Calculated properties

crystal	space group	system	functional	atomic volume [Å³ per atom]
calcium platinum oxide Ca₂PtO₄	Cmmm	-	GGA-PBEsol	14.3
Ag2Al	Pmmn	-1.5% biaxial strain in the (001) plane	r²SCAN	16.4